With r²SCAN, we obtain for PtPdLa2Si2 (space group #7) a density of 7.882 g/cm³, a mean distance to the nearest neighbour of 2.693 Å, a lattice constant a of 6.047 Å, a lattice constant b of 6.044 Å, a lattice constant c of 7.924 Å and a β of the conventional cell of 112.4 °.
With r²SCAN, we obtain for NaAgBaFeV2O8 (space group P3m1) a density of 5.081 g/cm³, a mean distance to the nearest neighbour of 1.893 Å, a lattice constant a of 5.495 Å, a lattice constant c of 6.922 Å, a mean distance from Na to its nearest neighbour of 2.321 Å and a mean distance from Ag to its nearest neighbour of 2.288 Å.